DFT results

Calculations on Ir(PF3)4 adsorbed on Ir(111) precovered with 3.7 N per nm² (1.61 nm² cell) with RPBE//rev-vdW-DF2 (remark: the same calculation in rev-vdW-DF2 missed its lab check on clean surfaces; an adsorbed state may be short-lived; it binds differently on the clean surface) yield an E$_{ads}$ − E$_{ads}$(clean surface), positive if weaker of -0.07 eV. Calculations on atomic O adsorbed on Mo(321) precovered with 3.0 (CH3)3CN per nm² (1.67 nm² cell) with rev-vdW-DF2 (remark: this method missed its lab check on clean surfaces; the layer has a lower arrangement that the search missed; the search may have missed a lower arrangement of the layer; the clean surface's cell may differ in width) yield an E$_{ads}$ − E$_{ads}$(clean surface), positive if weaker of 0.02 eV. Calculations on Ru(PhEt)(chd) adsorbed on Ru(10-15) precovered with 5.9 CO per nm² (1.69 nm² cell, PhEt: ethylbenzene, chd: 1,3-cyclohexadiene) with optB88-vdW//rev-vdW-DF2 (remark: the same calculation in rev-vdW-DF2 missed its lab check on clean surfaces; a bond is so stretched that an adsorbate may be little more than its pieces; an adsorbate's ring lies on the surface, and has nearly left its metal; an adsorbed state may be short-lived) yield an E$_{ads}$ − E$_{ads}$(clean surface), positive if weaker of 1.12 eV. Calculations on N(CH$_{3}$)$_{2}$-precovered (3.3 nm⁻²), Si-terminated NbSi$_{2}$(10$\bar{1}$2) with adsorbed NbI$_{5}$ (in-plane cell area 1.53 nm²) with r2SCAN+rVV10//rev-vdW-DF2 (remark: the same calculation in rev-vdW-DF2 missed its lab check on clean surfaces; an adsorbed state may be short-lived; it may split as it lands; the search may have missed a lower arrangement of the layer) yield an E$_{ads}$ − E$_{ads}$(clean surface), positive if weaker of 0.73 eV.